Calculated properties

* perovskite thallium manganese fluoride: DFT-r2SCAN largest atomic moment 4.22 μB, magnetisation 0.00 T, lead of parallel spins over the best other order -41 meV per magnetic atom; vs observed: ordered moment = 4.9 μB (cubic perovskite, for Mn, 4.2 K, neutron diffraction)